NbW4CrN6 (P-6m2), neutral N vacancy (next to 6 W), 48-atom cell by HSE06 (remark: not the ground state; doubtful: the cells may differ in a second way, such as a distortion that only some of them made, so their differences needn't come from the stated change) => density of states within about 0.4 eV of the Fermi level 0.283 states/eV per atom, spin polarisation near the Fermi level -1.76 %, net spin moment of the cell 12.78 μB, largest spin moment on one atom 2.952 μB
titanium tantalum vanadium oxide TiTaV2O6 (R3), neutral Ta-on-vanadium antisite (site 1 of 2), 40-atom supercell by PBEsol => density of states within about 0.4 eV of the Fermi level 0.444 states/eV per atom, spin polarisation near the Fermi level 16.01 %, net spin moment of the cell 13.18 μB, largest spin moment on one atom 1.409 μB
Sc6P2Te3S (P-1), N-for-P substitution, sublattice concentration 1/6 by HSE06 => density of states within about 0.4 eV of the Fermi level 0.316 states/eV per atom
MoNbAs3 (C2/m) by rev-vdW-DF2 => density of states within about 0.4 eV of the Fermi level 0.476 states/eV per atom
Sc-Fe-Ga compound ScFe5Ga7 (Cm), neutral Fe vacancy (next to 4 Fe and 6 Ga), 26-atom supercell by HSE06 => density of states within about 0.4 eV of the Fermi level 0.265 states/eV per atom, spin polarisation near the Fermi level -15.80 %, net spin moment of the cell 22.84 μB, largest spin moment on one atom 2.989 μB
Co-Ag-Cu compound Co3Ag2Cu3 (Cm) by HISS => density of states within about 0.4 eV of the Fermi level 0.226 states/eV per atom, spin polarisation near the Fermi level -12.81 %, largest spin moment on one atom 2.001 μB
hafnium gallium nitride Hf2GaN (R-3m) by r2SCAN => density of states within about 0.4 eV of the Fermi level 0.327 states/eV per atom
Ti-Nb-Ru-Al compound TiNb2Ru6Al3 (C2/m), Ga-for-Al substitution (site 2 of 2), sublattice concentration 1/6 by HSEsol => density of states within about 0.4 eV of the Fermi level 0.350 states/eV per atom
Nb-Co-Al compound NbCoAl5 (P4/mmm), neutral Al vacancy (11-fold site), 28-atom supercell by TM => density of states within about 0.4 eV of the Fermi level 0.448 states/eV per atom
Sn2Si5C4Ge3 (P1), neutral C vacancy (site 4 of 4), 28-atom supercell by HSE06 => density of states within about 0.4 eV of the Fermi level 0.139 states/eV per atom
copper tin oxide Cu6SnO8 (Fm-3m) by MS-B86bl => density of states within about 0.4 eV of the Fermi level 0.427 states/eV per atom
Mo10Si5P (I422) by optPBE-vdW => density of states within about 0.4 eV of the Fermi level 0.718 states/eV per atom
scandium nickel gallium silicide Sc3NiGa3Si2 (P31m), neutral Ga vacancy, 27-atom supercell by PBEsol => density of states within about 0.4 eV of the Fermi level 0.430 states/eV per atom
Ni2Sn (P63/mmc) by PBEsol => density of states within about 0.4 eV of the Fermi level 0.596 states/eV per atom
Si4GeSn3 (P3m1), neutral Si vacancy (site 3 of 4), 32-atom supercell by r2SCAN => density of states within about 0.4 eV of the Fermi level 0.130 states/eV per atom
RuCoAl (F-43m) by PBEsol => density of states within about 0.4 eV of the Fermi level 0.946 states/eV per atom, spin polarisation near the Fermi level 1.02 %, largest spin moment on one atom 1.577 μB
CuTe2Se2 (P-1) by SOGGA => density of states within about 0.4 eV of the Fermi level 0.408 states/eV per atom
Mn2Ni12AlCd (I4/mmm) by r2SCAN => density of states within about 0.4 eV of the Fermi level 0.699 states/eV per atom, spin polarisation near the Fermi level -40.93 %, largest spin moment on one atom 3.591 μB, energy of mixing from MnNi6Cd and MnNi6Al in the P4/mmm structure 4.273 meV/atom
Ni2Ag2Cu2Al9 (P3m1), Fe substituting for Cu (site 2 of 2), 1 in 6 by r2SCAN => density of states within about 0.4 eV of the Fermi level 0.215 states/eV per atom
Ti-Sn compound Ti10Sn7 (P-31m), Mo-for-Ti substitution (14-fold site), sublattice concentration 1/20 by r2SCAN+SOC => density of states within about 0.4 eV of the Fermi level 0.763 states/eV per atom
La-Au-Al compound La2Au7Al3 (P2/m) by mBEEF => density of states within about 0.4 eV of the Fermi level 0.442 states/eV per atom
zirconium germanide Zr5Ge4 (P6_3/mcm), Nb-for-Zr substitution (8-fold site), sublattice concentration 1/20 by HISS => density of states within about 0.4 eV of the Fermi level 0.333 states/eV per atom
tungsten oxide WO2 (P2_1/c) by TM => density of states within about 0.4 eV of the Fermi level 0.190 states/eV per atom
ZrTi5C6 (C2/m), P substituting for C (site 1 of 2), 1 in 18 by r2SCAN+D3(BJ) => density of states within about 0.4 eV of the Fermi level 0.156 states/eV per atom